With PBEsol, we obtain for famatinite-type AsCu3Se4 ([110], [001] shear strain component = +3%) a N(E) within ~0.2 eV of EF of 0.340 states/eV per atom, an energy relative to the unstrained structure of 2.001 meV per atom and a τ_shear of 0.998 GPa.
With r2SCAN, we obtain for CMo2N2Ti in No. 107 a N(E) within ~0.2 eV of EF of 0.347 states/eV per atom, a Drude ħω_p (rms average over x, y and z) of 4.865 eV, an ωp (basal plane) of 5.824 eV, a Drude ħω_p (c-axis component) of 1.778 eV, a directionally averaged resistivity–mean free path product of 11.54 10⁻¹⁶ Ω m² and an ab-plane ρ × λ of 8.148 10⁻¹⁶ Ω m².
Calculations on Br2I2OTlW in No. 12 with rVV10 yield a formation energy of -1.09 eV per atom.
Calculations on Co4NbNi in No. 216 (lattice fixed to that of NbRhCo4) with PBEsol yield a frequency of the lowest Γ-point optical mode (negative values denote imaginary frequencies) of 80.18 cm⁻¹.
Calculations on BCo3Ti in No. 221 with LDA (remark: doubtful: the average over energy may be far from the value at the Fermi level itself, and can even change the other way) yield a N(E) within ~0.2 eV of EF of 0.285 states/eV per atom.
With vdW-DF2, we obtain for IrW in No. 123 a N(E) within ~0.2 eV of EF of 0.466 states/eV per atom and a Fermi-surface average of vF of 7.552 10⁵ m/s.
With vdW-DF-cx, we obtain for GeIn2Te in No. 122 (under biaxial strain of +1.6% in the (001) plane, other dimensions fixed) an energy relative to the unstrained structure of 4.099 meV per atom and a mean biaxial stress (tension positive) of 1.199 GPa.
With PET-OMAD-S (machine-learned potential), we obtain for AlRu2Sc in No. 225 an incompressibility of 167 GPa.
With PET-OMat-S (machine-learned potential), we obtain for Mg3Te4Zn in No. 215 a cell volume per atom of 33.3 Å3/atom.
With HSE06, we obtain for BaCaO8W2 in No. 119 (lattice fixed to that of BaSrW2O8) a calculated VBM–CBM gap of 6.15 eV.
Calculations on BCo in No. 187 with LDA (remark: without LO-TO splitting) yield a highest optical phonon frequency at Γ of 600 cm⁻¹.
With PBEsol, we obtain for CdS3Sn in No. 62 a frequency of the lowest Γ-point optical mode (negative values denote imaginary frequencies) of -94.24 cm⁻¹.
Calculations on Cl6Cs2CuPd in No. 139 with HISS yield a N(E) within ~0.4 eV of EF of 0.202 states/eV per atom.
With r2SCAN, we obtain for Mg5S3Se2 in No. 8 a formation energy of -1.58 eV per atom.
Calculations on C6SiSn3 in No. 160 with r2SCAN yield a N(E) within ~0.2 eV of EF of 0.077 states/eV per atom.
With PBEsol, we obtain for Pb4SSe3 in No. 123 a single-crystal elastic constant C44 of 17.86 GPa, a ν (Hill average) of 0.264, a longitudinal acoustic velocity (polycrystalline average) of 3.420 km s⁻¹, a polycrystalline shear wave velocity of 1.937 km s⁻¹ and a Debye temperature from elastic wave velocities of 211.8 K.